gaseous RhH2F, name: fluorodihydridorhodium; ωB97M-V//ωB97X-D3(BJ) (remark: a species has a lower, rearranged form; a ground state's spin is unsure); change in the cation's energy on relaxing from the neutral's geometry (the cation is rearranged) -0.77 eV
organosilicate glass (SiCOH) with CH2 as a quarter of its bridges (modelled as Si32C16O48H32), one CH4 molecule, at one cell's bottleneck, in a ring of 8 Si, 3 C and 5 O atoms, centred 1.76 Å from the nearest atom of the undisturbed glass, closest contact H to H 1.90 Å, at the transition state; r2SCAN+rVV10 (remark: the glass is a bond-switching model); harmonic wavenumber of the guest with the glass held still (highest mode) 3290 cm-1; harmonic wavenumber of the guest with the glass held still (2nd highest mode) 3160 cm-1; harmonic wavenumber of the guest with the glass held still (3rd highest mode) 3130 cm-1; harmonic wavenumber of the guest with the glass held still (4th highest mode) 3020 cm-1; harmonic wavenumber of the guest with the glass held still (5th highest mode) 1550 cm-1; harmonic wavenumber of the guest with the glass held still (6th highest mode) 1550 cm-1
low-density a-InGaZnO₄ model with ρ = 5.53 g·cm⁻³, In atom (bonded to 6 O; 2.53 Å from the defect) at interstitial H (charge -1; as H on metal; nearest metals Ga at 1.6 Å, In at 2.5 Å, In at 2.5 Å, Zn at 2.6 Å and Ga at 2.6 Å); HSE06 on r2SCAN geometries (remark: such values missed their lab check, which had only other elements; a learned potential made the glass; usually not the lowest form at this charge); quadrupole coupling C_Q of ¹¹⁵In 148 MHz
wurtzite Al₀.₇₅Sc₀.₂₅N doped with 8.33% Ga on the cation sites, (0001) epitaxial film, biaxial strain of -3%, alloy modelled by one Al₃₂Sc₁₂Ga₄N₄₈ SQS, spatially uniform P reversal passing through hexagonal BN-like layers; HSE06 on r2SCAN+rVV10 geometries (remark: not checked against measurements); switching barrier 548.5 meV per formula unit